Calculated properties

## Ta5MoN6 [P-62m]
r2SCAN results
density of states within about 0.4 eV of the Fermi level: 0.242 states/eV per atom

## orthorhombic ordered CrSn$_{0.5}$Ge$_{1.5}$ [Amm2, no. 38]
PBEsol results
remark: doubtful: it relaxed to a cell whose proportions differ from the given one's by over 8%
density of states within about 0.4 eV of the Fermi level: 0.441 states/eV per atom
shear modulus (Hill average): 95.14 GPa
Young's modulus (Hill average): 233.2 GPa
highest zone-centre vibration of the computed cell: 281.6 cm⁻¹
energy of mixing from CrSn2 and CrGe2 in the I4/mmm structure: 53.03 meV/atom
Poisson's ratio (Hill average): 0.226

## monoclinic Sc$_6$SbAs$_2$Se$_3$ [C2/m, no. 12]
PBEsol results
density of states within about 0.4 eV of the Fermi level: 0.427 states/eV per atom
shear modulus (Hill average): 53.28 GPa
Young's modulus (Hill average): 133.0 GPa
Poisson's ratio (Hill average): 0.248
longitudinal speed of sound in a polycrystal: 5.500 km/s
transverse speed of sound in a polycrystal: 3.184 km/s

## monoclinic Ta$_2$NbOs$_3$Rh$_6$ [C2/m, no. 12]
PBEsol results
density of states within about 0.4 eV of the Fermi level: 0.687 states/eV per atom
shear modulus (Hill average): 174.0 GPa
Young's modulus (Hill average): 440.4 GPa
highest zone-centre vibration of the computed cell: 241.1 cm⁻¹
energy of mixing from TaOsRh2 and NbOsRh2 in the P4/mmm structure: -0.054 meV/atom
Poisson's ratio (Hill average): 0.265

## tetragonal ordered Ba$_{0.5}$Sr$_{0.5}$MgSi [P4mm, no. 99]
LDA results
density of states within about 0.4 eV of the Fermi level: 0.180 states/eV per atom

## orthorhombic ZrNbWAl$_9$ [Fmm2, no. 42]
SG4 results
density of states within about 0.4 eV of the Fermi level: 0.212 states/eV per atom

## monoclinic InAl$_2$N$_2$P [Cm, no. 8]
PBEsol results
density of states within about 0.4 eV of the Fermi level: 0.082 states/eV per atom

## tetragonal Nb$_2$Ni$_4$Al$_3$Ge$_3$ [I4/mmm, no. 139]
optB88-vdW results
density of states within about 0.4 eV of the Fermi level: 0.368 states/eV per atom

## Re4S5Se3 [P3m1]
rVV10+SOC results
density of states within about 0.4 eV of the Fermi level: 0.875 states/eV per atom

## tetragonal Ti$_6$Mn$_4$CoPd [I4/mmm, no. 139]
r2SCAN results
density of states within about 0.4 eV of the Fermi level: 0.729 states/eV per atom

## tetragonal Nb$_{10}$FeCo [I4/mmm, no. 139]
r2SCAN results
density of states within about 0.4 eV of the Fermi level: 1.017 states/eV per atom
spin polarisation near the Fermi level: 10.75 %
highest zone-centre vibration of the computed cell: 237.7 cm⁻¹
largest spin moment on one atom: 2.119 μB
energy of mixing from Nb5Fe and Nb5Co in the P4/mmm structure: -23.09 meV/atom

## TeO2F2 [Pmm2], on the lattice of WO2F2
SCAN+rVV10 results
density of states within about 0.4 eV of the Fermi level: 0.074 states/eV per atom